[r2SCAN] amorphous InGaZnO4 with a low mass density of 5.24 g cm⁻³, In atom (bonded to 6 O at 2.10 to 2.50 Å), quenched, defect-free, sample ID 2 (remark: such values missed their lab check, which had only other elements; a learned potential made the glass): ¹¹⁵In NMR quadrupolar coupling parameter C_Q = -246 MHz, quadrupolar asymmetry parameter η_Q = 0.35
[LAK on r2SCAN geometries] amorphous In-Ga-Zn oxide (In:Ga:Zn = 2:1:1), In atom (bonded to 5 O; to 6 O without the defect; 2.36 Å from the defect) at an O vacancy (charge +2; the missing O was bonded to 3 In and 1 Zn; nearest metals In at 2.4 Å, Zn at 2.5 Å, In at 2.6 Å, In at 2.6 Å and In at 3.4 Å) (remark: such values missed their lab check, which had only other elements; a learned potential made the glass; the sign means little, as η is near 1): ¹¹⁵In NMR quadrupolar coupling parameter C_Q = -255 MHz